First-principles data

At the PBE level, InTlGeCl3I3 (space group R3m) (remark: doubtful: the cell and its end members may not have kept one structure) shows an excess enthalpy over a mechanical mixture of R3m Tl2GeCl3I3 and R3m In2GeCl3I3 of -1.002 meV per atom.